Q: What does r2SCAN+rVV10 give for La4SbTe7 (P-4m2)?
A: The density of states at the Fermi energy is 0.16 per eV per atom.

Task: estimate the r²SCAN result for Mg3Ag2Zn2Ga4 (P-3m1).
Answer: density of states at the Fermi energy 0.30 per eV per atom

Task: estimate the r²SCAN result for BaAgGa11 (C2/m).
Answer: density of states at the Fermi energy 0.34 per eV per atom

Q: What does r²SCAN give for SrAu5In2 (Immm)?
A: The density of states at the Fermi energy is 0.30 per eV per atom.

Q: What does r²SCAN give for Hf3Zr7Ga3Sb3 (P-62m)?
A: The density of states at the Fermi energy is 0.47 per eV per atom.

Q: What does r²SCAN give for Pt3Au5 (Cmmm)?
A: The density of states at the Fermi energy is 0.47 per eV per atom.

Q: What does r2SCAN+rVV10 give for K3SrCe2S6 (C2/m)?
A: The density of states at the Fermi energy is 0.90 per eV per atom.

Q: What does r²SCAN give for SrRh2Zn9 (I4_1/amd)?
A: The density of states at the Fermi energy is 0.41 per eV per atom.

Q: What does r²SCAN give for MgRh3In2 (P-3m1)?
A: The density of states at the Fermi energy is 0.24 per eV per atom.

Task: estimate the r²SCAN result for Ag4ZnF7 (C2/m).
Answer: density of states at the Fermi energy 0.39 per eV per atom

Task: estimate the r²SCAN result for Y2NiC4 (Ibam).
Answer: density of states at the Fermi energy 0.20 per eV per atom

Q: What does r²SCAN give for SrPdAuGa2 (P4/nmm)?
A: The density of states at the Fermi energy is 0.39 per eV per atom.

Task: estimate the r²SCAN result for Fe3Ir5 (Cmmm).
Answer: density of states at the Fermi energy 0.82 per eV per atom

Task: estimate the r²SCAN result for MgHfIrCu (F-43m).
Answer: density of states at the Fermi energy 0.59 per eV per atom

Q: What does r²SCAN give for LaY2MgO (P4/mmm)?
A: The density of states at the Fermi energy is 0.69 per eV per atom.

Task: estimate the r²SCAN result for Ti6FeCo (Amm2).
Answer: density of states at the Fermi energy 0.98 per eV per atom

Task: estimate the r²SCAN result for Sc4Rh3Ag (P4/mmm).
Answer: density of states at the Fermi energy 0.41 per eV per atom

Q: What does r²SCAN give for Ta5Mo2 (C2/m)?
A: The density of states at the Fermi energy is 0.80 per eV per atom.

Task: estimate the r²SCAN result for Ca4ScAg5 (P4/mmm).
Answer: density of states at the Fermi energy 0.79 per eV per atom

Task: estimate the r²SCAN result for HfNiCu (Cmmm).
Answer: density of states at the Fermi energy 0.34 per eV per atom

Q: What does r²SCAN give for Zr5HgIn4 (P4/mmm)?
A: The density of states at the Fermi energy is 0.60 per eV per atom.

Task: estimate the r²SCAN result for La3Co4Ga4 (I-43m).
Answer: density of states at the Fermi energy 0.61 per eV per atom

Task: estimate the r²SCAN result for HfRhPt6 (P4/mmm).
Answer: density of states at the Fermi energy 0.86 per eV per atom

Q: What does r²SCAN give for Ru6ZnSi5 (Immm)?
A: The density of states at the Fermi energy is 0.21 per eV per atom.

Task: estimate the r2SCAN+U result for Mn6(P3O10)(P2O7)2 (P2_1/m).
Answer: density of states at the Fermi energy 0.16 per eV per atom

Q: What does r²SCAN give for Ag2MnSe3 (C2/c)?
A: The density of states at the Fermi energy is 0.37 per eV per atom.

Q: What does r²SCAN give for Zr2FeCo (P4/mmm)?
A: The density of states at the Fermi energy is 0.52 per eV per atom.

Q: What does r²SCAN give for CoRuRh2Ir4 (P2/m)?
A: The density of states at the Fermi energy is 1.02 per eV per atom.

Q: What does r²SCAN give for Ba3Mg2In4 (C2/m)?
A: The density of states at the Fermi energy is 0.66 per eV per atom.

Q: What does r2SCAN+rVV10 give for 1T-chromium disulfide?
A: The density of states at the Fermi energy is 0.52 per eV per atom.

Task: estimate the r2SCAN+U+rVV10 result for BaAgCuCl5 (C2/c).
Answer: density of states at the Fermi energy 0.26 per eV per atom

Q: What does r²SCAN give for LaFeNiAs2 (I-4m2)?
A: The density of states at the Fermi energy is 0.55 per eV per atom.